1. defect chalcopyrite Ga2CdSe4: DD-r2SCANH with spin-orbit coupling DD-r²SCANH Eg(min. direct) − Eg(fundamental) 0.00 eV
2. CrBaF5 [P2_12_12_1]: r2SCAN+U shear modulus μ 26 GPa, Young modulus 67 GPa
3. Ni5Gd [P6/mmm]: DFT (r2SCAN) shear modulus μ 77 GPa, Young modulus 199 GPa
4. C49 ZrSi2: DFT (PBEsol) net magnetic moment μ 0.00 μB per atom
5. InZn16Ag7B8O32 [I-42m]: r2SCANh average volume per atom 10.4 Å^3/atom
6. Nd2InTe [Cmcm], neutral In vacancy: r2SCAN+rVV10 (remark: 4f moments left out) change in net spin moment caused by a single vacancy 0.00 Bohr magnetons
7. InAgS2 [Pna2_1], Sr_In center: the study of a defect (r2SCAN, against HSE06's band edges) mid-gap defect formation energy in the most favourable chemical-potential limit 1.33 eV
8. PbNiF6 [R-3]: hybrid DFT (HSE06) calculated Eg (direct) 3.38 eV, mass per unit volume 5.43 g/cm3, decomposition energy ΔEd (compound minus competing phases) -40 meV per atom
9. Co4Fe5 [I4/mmm]: DFT (r2SCAN) average vacancy-set energy 1.96 eV
10. V2Ti2C3(0001) slab [R-3m], sites: 2: RPA, on RPBE's structures CO adsorption energy (RPA) -1.91 eV
11. Ta2La2SrN6(001) slab [I4/mmm]: DFT (r2SCAN) VBM depth below vacuum 3.11 eV
12. YCsS2 [R-3m]: hybrid DFT (HSE06) calculated band gap 3.07 eV
13. corundum-type Ti2O3(11-23) slab: DFT (r2SCAN) specific surface energy 1.57 J m⁻²
14. Sm8ZrPd7Sb16 [I-4m2]: DFT (r2SCAN) (remark: 4f levels left out) calculated band gap 0.00 eV
15. HgTe [P3_221]: r2SCAN+rVV10 formation enthalpy -0.15 eV/atom [experiment: HgTe (F-43m): formation enthalpy = -7.6 kcal/mol (298 K)]
16. Zn3MgO4 [Cm], Ga_Zn center: a hydrogen-like model (on r2SCAN's band mass) (remark: a hydrogen-like estimate) defect donor level below the conduction band edge 0.05 eV, deepest defect level measured from the nearest band edge 0.05 eV
17. NbTi2Ge2 [P4/mbm]: DFT (r2SCAN) formation enthalpy -0.68 eV/atom
18. Mo5Ge3 [I4/mcm]: DFT (r2SCAN) shear modulus μ 106 GPa, Young modulus 276 GPa
19. cubic perovskite SrSiO3: hybrid DFT (HSE06) formation enthalpy -2.82 eV/atom [experiment: SrSiO3 (C2/c): formation enthalpy = -1633.9 kJ/mol, or -3.3868 eV/atom (298 K)]
20. NaSbF4 [P21/c]: r2SCAN+rVV10 shear modulus μ 10 GPa, Young modulus 26 GPa
21. VAl2O4 [Imma], neutral Vac_V center, V-rich: r2SCAN+U formation enthalpy 0.69 eV
22. ilmenite NiTiO3 [R-3], (10-17) surface: DFT (r2SCAN) specific surface energy 1.14 J m⁻²
23. Sb2AsSe2 [R-3m]: r2SCAN+D4 formation enthalpy -0.07 eV/atom
24. Ga3Co2La3 [Cmcm]: DFT (r2SCAN) area-weighted mean surface energy from the Wulff construction 0.88 J m⁻², Wulff area fraction of the main facet family 27 %, ECS flatness 1.056, elongation of the Wulff polyhedron 1.24, sphericity of the Wulff shape 0.92, E_f of a 5 nm nanoparticle -0.257 eV/atom
25. HoTlS2 [R-3m]: r2SCAN+rVV10 mass per unit volume 7.09 g/cm3, decomposition energy ΔEd (compound minus competing phases) -37 meV per atom
26. Hg2MgTe3 [Cc]: DFT (r2SCAN) electronic contribution to the dielectric constant from r2SCAN 9.28
27. IrOsSc2 [Fm-3m]: DFT (r2SCAN) average volume per atom 16.4 Å^3/atom
28. GaNaP [C2/m]: hybrid DFT (HSE06) formation enthalpy -0.41 eV/atom
29. AlFe8Sc3(02-21) slab [R3m]: DFT (r2SCAN) specific surface energy 2.16 J m⁻²
30. In4Mg6Sr [P-6m2]: r2SCAN+rVV10 average volume per atom 25.1 Å^3/atom
31. SiH2 [Cmcm]: hybrid DFT (HSE06) formation enthalpy 0.02 eV/atom
32. BiTl5Te4 [C2/m]: DFT (r2SCAN) average volume per atom 36.8 Å^3/atom